* La2ScZn3Ga4 (P-4m2, #115): DFT (r2SCAN) ħω_p (intraband, unscreened) 2.86 eV, minimum Drude plasma frequency over polarization directions 1.18 eV, energy of the lowest plasmon mode 13.19 eV, −Re(ε)/Im(ε) at a wavelength of 633 nm 0.17, solar-weighted absorptance of an optically thick sample 40 %, visible light transmittance of a 10 nm film 21 %
* Li2YNpTe4 (P2/m): r2SCAN+rVV10 conduction-band density-of-states effective mass 0.93 m0, effective density of states for electrons at T = 300 K 2.2e+19 per cm³, energy offset of the next same-spin conduction band 0.01 eV, effective mass of holes 0.61 m0, density-of-states mass m_d* for holes 1.6 m0, hole effective density of states (Nv) at 300 K 5.1e+19 per cm³
* LaMgZn11 (C2/m, #12): DFT (r2SCAN) number of electrons in occupied 5d states per La atom 3.5, band center ε_5d − E_F of occupied La states -2.05 eV, number of electrons in occupied 4f states per La atom 0.2, band center ε_4f − E_F of occupied La states -1.71 eV, number of electrons in occupied 3d states per Zn atom 10, band center ε_3d − E_F of occupied Zn states -7.65 eV
* InGa2MoO6 (C2/c, #15): r2SCAN+U net magnetic moment μ 0.00 μ_B/atom